{"compound": "isolated neutral Fe–Pd diatomic system", "system": "lowest electronic state found, head-on collision, vs. center-of-mass energy", "method": "scalar-relativistic CCSD(T)", "remark": "not checked against measurements", "distance of closest approach (at 100 eV) [Å]": 1.031, "distance of closest approach (at 300 eV) [Å]": 0.811, "distance of closest approach (at 1000 eV) [Å]": 0.603, "distance of closest approach (at 3000 eV) [Å]": 0.4269}
{"compound": "amorphous InGaZnO4 (cooled at 270 K/ps)", "system": "96 O atoms, defect-free, quenched sample 8", "method": "DFT (r2SCAN)", "remark": "not checked against measurements; a learned potential made the glass", "mean initial-state O 1s binding-energy shift (of the 4 bonded to 1 In, 1 Ga and 2 Zn, relative to the mean of all) [eV]": 0.35, "mean initial-state O 1s binding-energy shift (of the 3 bonded to 1 In and 3 Zn, relative to the mean of all) [eV]": 0.02}
{"compound": "fragmentation of the Si(CH3)2(OC(CH3)(CHC(CH3)(O))) adsorbate into surface-bound Si(CH3)(OC(CH3)(CHC(CH3)(O))) and CH3 species on the molybdenum (110) surface", "method": "harmonic transition-state theory on RPBE//rev-vdW-DF2", "log10 of the forward rate constant in s⁻¹ (200 °C)": 7.2, "log10 of the forward rate constant in s⁻¹ (300 °C)": 8.2, "log10 of the forward rate constant in s⁻¹ (400 °C)": 8.9, "log10 of the backward rate constant in s⁻¹ (300 °C, per site at unit coverages)": 4.3}
{"compound": "pristine Al(111) surface", "system": "etch step NF3(g) → F (on 1 Al) + NF2 (on 2 Al) (NF3 breaking its N-F bond), A = 1.10 nm² per surface cell", "method": "RPBE//r2SCAN+rVV10", "remark": "not checked against measurements", "activation barrier (from the adsorbed state) [eV]": 0.09, "transition-state energy (relative to the separated reactants) [eV]": 0.14, "reverse barrier [eV]": 3.37, "overall barrier (largest rise from any state to a later one) [eV]": 0.14}
{"compound": "gaseous TeCl4", "system": "name: tellurium tetrachloride", "method": "PBE0-D3(BJ)//ωB97X-D3(BJ)", "remark": "this method's mean absolute error is over its lab check's limit", "adiabatic electron affinity [eV]": 3.36}
{"compound": "H2O on non-crystalline SiO2 with 4.1 F per nm²", "system": "molecular adsorption, coverage 0.69 nm⁻²", "method": "r2SCAN+rVV10", "remark": "one small patch, and a learned potential made the glass; the surface is metastable, as it has a lower form", "deformation energy of the surface [eV]": 0.05, "deformation energy of the adsorbate [eV]": 0.00, "interaction energy of the deformed adsorbate and surface [eV]": -0.43, "nonlocal dispersion term of the adsorption energy [eV]": -0.11, "zero-point energy change on adsorption [eV]": 0.07, "highest harmonic wavenumber of the adsorbate [cm-1]": 3875}
{"compound": "wurtzite AlN with an Y cation site fraction of 8.33% and every dopant column along c fully occupied", "system": "free of stress, Al44Y4N48 per cell, coherent 180° polarization switching through the hexagonal layered form", "method": "DFT (r2SCAN)", "remark": "the same calculation in r2SCAN+rVV10 missed its lab check; real films switch at far lower fields", "intrinsic coercive field from the path's steepest slope (forward) [MV/cm]": 34.8, "intrinsic coercive field from the path's steepest slope (backward) [MV/cm]": 34.7}
{"compound": "gas-phase reaction AlH2(OtBu) → AlH2(OH) + Me2C=CH2", "method": "ωB97M-V//PBE0-D3(BJ)", "remark": "not checked against measurements", "activation enthalpy at 298 K (one step) [kJ/mol]": 248.5, "Gibbs energy of activation at 298 K and 1 bar (one step) [kJ/mol]": 245, "Gibbs energy of activation at 500 K and 1 bar (one step) [kJ/mol]": 243, "Gibbs energy of activation at 700 K and 1 bar (one step) [kJ/mol]": 240}
{"compound": "MgO", "space_group": "Fm-3m", "system": "Rh on Mg's site", "method": "DD-RSH-CAM", "distance from the Rh atom to its nearest neighbour, O (charge +3) [Å]": 1.88, "displacement of the Rh atom from the lattice site (charge +3) [Å]": 0.00, "distance from the Rh atom to its nearest neighbour, O (charge +2) [Å]": 1.97, "displacement of the Rh atom from the lattice site (charge +2) [Å]": 0.01, "distance from the Rh atom to its nearest neighbour, O (charge +1) [Å]": 2.06, "displacement of the Rh atom from the lattice site (charge +1) [Å]": 0.00}
{"compound": "amorphous MoO3 with 4.1 OH per nm² (a model of molybdenum's native oxide)", "system": "reaction O-H* + Hf(NMe2)4 → O-Hf(NMe2)3* + HNMe2 (Hf(NMe2)4 = tetrakis(dimethylamido)hafnium) at a full inhibitor layer of ethanol (bound by EtOH + OH* → C2H5O* + H2O; 3.4 per nm²), 1.46 nm² cell, gas at 10 Pa", "method": "transition-state theory on HSE06-D3(BJ)//r2SCAN+rVV10", "remark": "not checked against measurements; from a constrained structure, not a true saddle; its electronic state is in doubt; may be too low, as electrons probably enter the slab's coarsely sampled conduction band; one patch of a glass that a learned potential made; with estimated vibrations", "log10 of the rate constant of the reaction from the adsorbed state in s⁻¹ (250 °C)": 4.8}
{"compound": "a free-standing (110) film of 4 cation layers cut from rutile (P42/mnm) GeO2", "system": "2×1 cell, with 2 H2O taken up on each face per 36 Å² cell", "method": "r2SCAN+rVV10", "remark": "not checked against measurements", "spacing between cation layers 1 and 2 (counted from the surface, mean of both faces) [Å]": 3.115, "spacing between cation layers 2 and 3 (counted from the surface, mean of both faces) [Å]": 3.112}
{"compound": "pristine W(110)", "system": "1,2,4-triazole adsorbed, slab cell with a surface area of 1.13 nm²", "method": "transition-state theory on r2SCAN+rVV10", "Arrhenius activation energy of molecular desorption (250 °C) [eV]": 2.57, "log10 of the prefactor of molecular desorption in s⁻¹ (250 °C)": 18.7, "log10 of the rate constant of molecular desorption in s⁻¹ (150 °C)": -11.9, "log10 of the rate constant of molecular desorption in s⁻¹ (250 °C)": -6.0, "log10 of the rate constant of molecular desorption in s⁻¹ (350 °C)": -2.1, "log10 of the rate constant of molecular desorption in s⁻¹ (450 °C)": 0.8}
{"compound": "Rh3Tl2S2", "space_group": "R-3m", "system": "r2SCAN structure", "method": "hybrid DFT (HSE06)", "ballistic conductance per area (across the (0001) plane) [×10¹⁵ S/m²]": 0.370, "ballistic conductance per area (across the (10-10) plane) [×10¹⁵ S/m²]": 0.370, "ballistic conductance per area (across the (11-20) plane) [×10¹⁵ S/m²]": 0.369, "ballistic conductance per area (across the (10-11) plane) [×10¹⁵ S/m²]": 0.373}
{"compound": "amorphous indium gallium zinc oxide with an atomic ratio of In:Ga:Zn = 1:1:2", "system": "O atom (bonded to 1 In, 1 Ga and 2 Zn; 3.41 Å from the defect) at interstitial H (charge -1; as a hydroxyl; nearest metals Zn at 2.6 Å, Zn at 2.6 Å, Ga at 2.6 Å, Ga at 2.6 Å and In at 2.9 Å)", "method": "LAK on r2SCAN geometries", "remark": "such values missed their lab check; a learned potential made the glass; metals trap two of the electrons, and in HSE06 such forms are almost never as stable as charge +1; includes a lasting rearrangement of the glass", "quadrupole coupling C_Q of ¹⁷O [MHz]": 3.62}
{"compound": "amorphous indium gallium zinc oxide with an atomic ratio of In:Ga:Zn = 2:1:1", "system": "Zn atom (bonded to 4 O; 3.88 Å from the defect) at an O vacancy (charge 0; the missing O was bonded to 4 In; nearest metals In at 1.7 Å, In at 1.9 Å, In at 2.4 Å, In at 2.7 Å and In at 3.6 Å)", "method": "LAK on r2SCAN geometries", "remark": "such values missed their lab check; a learned potential made the glass", "quadrupole coupling C_Q of ⁶⁷Zn [MHz]": -15.0}
{"compound": "clean NiAl(110)", "system": "C atom (in C5O5W; bonded to O and W, and to Ni of the surface) of reacted W(CO)6 (split into C5O5W (on Al and Ni) and CO (on Ni)), θ = 1.08 nm⁻²", "method": "r2SCAN ΔSCF on r2SCAN+rVV10 geometries", "remark": "its lab check passed, but had no case like this; other products may be lower", "core-level C 1s binding energy (from the Fermi level, calibrated to one measured line) [eV]": 285.50}
{"compound": "diamond cubic silicon", "system": "Ge-vacancy complex (Ge_{Si}–V_{Si}), charge -1, spin 3/2, about C3v symmetry, nucleus: Si with 3 Si at 2.36 to 2.37 Å, with the most spin, mean of 3 alike", "method": "PBEsol on HSE06 geometries", "remark": "the ground state is unsure; the isotropic part lacks core polarization", "isotropic ²⁹Si hyperfine coupling a [MHz]": -129, "axial ²⁹Si hyperfine coupling b (A∥ = a + 2b) [MHz]": -11.4}
{"compound": "reaction Al(N(CH3)2)3* → Al(N(CH3)2)2* + N(CH3)2* on Al-terminated Al3Ta(110)", "method": "RPBE//rev-vdW-DF2", "activation barrier from the adsorbed reactant [eV]": 0.76, "energy of the transition state relative to the gas-phase reactant [eV]": -0.40}
{"compound": "an isolated pair of neutral Sc and Co atoms", "system": "lowest electronic state found, spin-unrestricted", "method": "scalar-relativistic r2SCAN", "expectation value of S² (0.5 Å apart)": 2.06, "expectation value of S² (0.6 Å apart)": 0.00, "expectation value of S² (0.7 Å apart)": 0.00, "expectation value of S² (0.8 Å apart)": 0.00, "expectation value of S² (0.9 Å apart)": 0.00, "expectation value of S² (1 Å apart)": 0.00}
{"compound": "atomic I adsorbate/Ir(111) system", "method": "r2SCAN+rVV10//rev-vdW-DF2", "remark": "the same calculation in rev-vdW-DF2 missed its lab check", "adsorption energy (negative if bound) [eV]": -3.35, "formation energy (against HI(g) and H2(g)) [eV]": -2.26}
{"compound": "phenol adsorbed on fluorinated α-Al2O3(0001), with 15.3 bridging F per nm²", "system": "molecular adsorption, coverage 0.73 nm⁻²", "method": "r2SCAN+rVV10", "deformation energy of the surface [eV]": 0.01, "deformation energy of the adsorbate [eV]": 0.00, "interaction energy of the deformed adsorbate and surface [eV]": -0.48, "nonlocal dispersion term of the adsorption energy [eV]": -0.33}
{"compound": "cubic Ga2PtLi", "space_group": "Fm-3m, no. 225", "system": "r2SCAN lattice parameters and atomic positions", "method": "r2SCAN + spin-orbit coupling", "product ρλ of resistivity and mean free path (constant mean free path) [×10⁻¹⁶ Ω m²]": 11.8}
{"compound": "NH3* + Cl* → NH2* + HCl* on Rh(111) predosed to 6.0 Cl per nm²", "system": "lateral cell area: 1.01 nm²", "method": "optB88-vdW//rev-vdW-DF2", "remark": "not checked against measurements", "reaction energy (each species adsorbed separately) [eV]": 1.41}
{"compound": "interstitial hydrogen in amorphous indium gallium zinc oxide (In:Ga:Zn = 2:1:3)", "system": "sample #6 (162 atoms), Fermi level at the CBM, relative to ½H2", "method": "DD-PBE0", "remark": "a learned potential made the glass; the activation energy is too high, to judge by measurements", "lowest formation energy plus long-range migration barrier (charge +1) [eV]": 0.44}
{"compound": "perovskite-structured CaTiO3", "system": "(001) epilayer, in-plane strain ε_∥ = -1%, space group Pm, pseudocubic a ≤ b", "method": "r2SCAN+rVV10", "remark": "this method missed its lab check; functionals disagree on whether it's polar; the cell is polar, so this may be a frozen ferroelectric's response; r2SCAN+rVV10 missed a lab check of how strain shifts anatase's soft mode", "soft-mode frequency along a [cm-1]": 136, "soft-mode frequency along b [cm-1]": 136, "soft-mode frequency along c [cm-1]": 88, "soft-mode share of the ionic permittivity along a": 0.40, "soft-mode share of the ionic permittivity along b": 0.73, "soft-mode share of the ionic permittivity along c": 0.94}
{"compound": "Co diffusion along the Σ5 (210)[001] symmetric tilt grain boundary in bcc Nb", "method": "DFT-PBEsol", "remark": "the same calculation in r2SCAN missed its lab check; may depend on the cell's width", "activation energy including any defect formation (along [1-20]) [eV]": 2.53, "activation energy in the easiest direction minus the bulk's [eV]": -1.00, "activation energy in the easiest direction minus the bulk's, plus the segregation energy [eV]": -1.72}
{"compound": "the gas-phase dissociation 4-CF3C6H4NH2 → C6H6N (SMILES Nc1cc[c]cc1) + CF3", "system": "parent molecule: 4-(trifluoromethyl)aniline", "method": "PBE0-D3(BJ)//ωB97X-D3(BJ)", "remark": "not checked against measurements", "bond dissociation energy at 0 K [eV]": 4.69}
{"compound": "pristine Ru(0001)", "system": "inhibitor layer of trimethylamine (bound by NMe3 → C3H8N* + ½ H2), slab cell with a surface area of 1.57 nm²", "method": "r2SCAN+rVV10", "remark": "this method missed its lab check on layers' densities and losses", "reaction energy per added molecule (from 0 to 0.6 per nm²) [eV]": -1.31, "reaction energy per added molecule (from 0.6 to 1.3 per nm²) [eV]": -1.17, "reaction energy per added molecule (from 1.3 to 1.9 per nm²) [eV]": -1.05, "reaction energy per added molecule (from 1.9 to 2.5 per nm²) [eV]": -0.86, "reaction energy per added molecule (from 2.5 to 3.2 per nm²) [eV]": -0.38, "reaction energy per added molecule (from 3.2 to 3.8 per nm²) [eV]": 0.47}
{"compound": "diamond-cubic germanium", "space_group": "Fd-3m, no. 227", "system": "N-Si pair (N_{Ge}–Si_{Ge}), at the measured lattice, charge -1, atom: Ge with 1 N at 1.97 Å and 3 Ge at 2.45 to 2.54 Å, 2.0 Å from the defect", "method": "DFT (r2SCAN)", "Bader charge of Ge (ground state) [e]": 0.48, "change in the Bader charge of Ge (from the perfect crystal) [e]": 0.48}
{"compound": "reaction Co(tmeda)Cl* + AlH(CH3)2Cl* → Co(tmeda)(CH3)Cl* + AlH(CH3)Cl* on Al/Co-terminated CoAl(110)", "system": "tmeda: tetramethylethylenediamine", "method": "harmonic transition-state theory on RPBE//rev-vdW-DF2", "remark": "only an estimate, as no saddle converged", "log10 of the forward rate constant in s⁻¹ (200 °C, per site at unit coverages)": -3.7, "log10 of the forward rate constant in s⁻¹ (300 °C, per site at unit coverages)": -1.1, "log10 of the forward rate constant in s⁻¹ (400 °C, per site at unit coverages)": 0.8, "log10 of the backward rate constant in s⁻¹ (300 °C, per site at unit coverages)": 3.2}
{"compound": "reaction MoF4Cl2(g) → MoF3Cl2(g) + F(g)", "method": "B2GP-PLYP-D3(BJ)//ωB97X-D3(BJ)", "remark": "not checked against measurements", "bond dissociation energy at 0 K [eV]": 3.34}
{"compound": "thiophene adsorbed on hydroxylated monoclinic HfO2(-111), with 2.3 terminal OH and 2.3 bridging OH per nm²", "system": "molecular adsorption, coverage 0.76 nm⁻²", "method": "RPBE-D3//r2SCAN+rVV10", "remark": "not checked against measurements", "adsorption energy (negative if bound) [eV]": -0.73}